First-principles data

Within r2SCAN+rVV10, the band of the antisymmetric In-O stretch of O bonded to Hf and three In (mixed with the In-O stretch of O bonded to Hf and two In; one mode per cell) at the reacting site after the step HfCl4 → HfCl3* + Cl* on bare In2O3(111) in the bixbyite structure (in-plane cell area of 1.8 nm²) (remark: not checked against measurements; the product may have lower forms; less sure, as it couples to atoms that were held) is found to have an out-of-plane IR intensity per cell of 9.5 km/mol.
Within r2SCAN+rVV10, the band of the antisymmetric deformation of SiH3 bonded to Ge (mixed with the antisymmetric deformation of SiH3 bonded to Si; 2 modes per cell) at the reacting site after the step Si2H6(g) → SiH3* + SiH3* (at neighbouring atoms of two dimers in one row (bare Si and bare Ge)) on otherwise H-covered Si(001)-2×1 (2.4 nm² cell) (remark: not checked against measurements; the product may have lower forms) is found to have an out-of-plane IR intensity per cell of 1.0 km/mol.
The band of the Zn-C stretch of CH2 bonded to C and Zn (one mode per cell) at the reacting site after the step O-SiMe3* + ZnEt2 → O-ZnEt* + SiMe3Et (earlier: SiMe3(NMe2) binds at O-H and loses NMe2 as HNMe2) on α-cristobalite SiO2(101) with 4.9 single silanols per nm² (1.6 nm² cell) was studied in DFT (PBEsol) (remark: not checked against measurements; the product may have lower forms; less sure, as it couples to atoms that were held), where its out-of-plane IR intensity per cell equals 15 km/mol.
Within DFT (PBEsol), the band of the umbrella of CH3 bonded to Sn (2 modes per cell) at the reacting site after the step O-SnMe3* + H2O → O-SnMe2(OH)* + CH4 (earlier: SnMe4 binds at O-H and loses Me as CH4) on amorphous InGaZnO4 with 6.9 OH per nm² (1.2 nm² cell) (remark: not checked against measurements; one small patch, and a learned potential made the glass; another conformer than in r2SCAN+rVV10; the product may have lower forms; rough, from few k-points) is found to have an in-plane IR intensity per cell (x + y) of 8.2 km/mol.
Within DFT (PBEsol), the band of the bend of OH bonded to two Al (the highest in wavenumber of 3 such; one mode per cell) at the reacting site after the step O-H* + O-MoF5* → (O)2MoF4* + HF (earlier: MoF6 binds at O-H and loses F as HF) on hydroxylated α-Al2O3(0001), with 15.3 bridging OH per nm² (1.4 nm² cell) (remark: not checked against measurements; the product may have lower forms; rough, from few k-points) is found to have an in-plane IR intensity per cell (x + y) of 51 km/mol.
Within rev-vdW-DF2, the band of the Hf-O stretch of OH bonded to Hf and two La (mixed with the skeletal bend at La bonded to eight O; one mode per cell) at the reacting site before the step O-HfCl3* + H2O → O-HfCl2(OH)* + HCl (earlier: HfCl4 binds at O-H and loses Cl as HCl) on hydroxylated h-La2O3(0001) slab carrying 10.0 OH groups per nm² (in-plane cell area of 1.2 nm²) (remark: not checked against measurements; one of several forms of this termination) is found to have an out-of-plane IR intensity per cell of 1.7 km/mol.
Within rev-vdW-DF2, the band of the skeletal bend at Si bonded to three F and Mo (mixed with the Mo-F stretch of F bonded to Mo and Si; the higher in wavenumber of 2 such; one mode per cell) at the reacting site before the step F* + SiF3* → SiF4 (earlier: SiF4 dissociates at its bond to F) on bare (110)-oriented Mo (in-plane cell area of 1.1 nm²) (remark: not checked against measurements) is found to have an out-of-plane IR intensity per cell of 31 km/mol.
Within DFT (PBEsol), the band of the antisymmetric C-H stretch of CH3 bonded to N (2 modes per cell) at the reacting site before the step NMe2* + H* → HNMe2 (earlier: HNMe2 dissociates at a bond to H) on bare Ir(111) (1.0 nm² cell) (remark: not checked against measurements) is found to have an out-of-plane IR intensity per cell of 0.0 km/mol.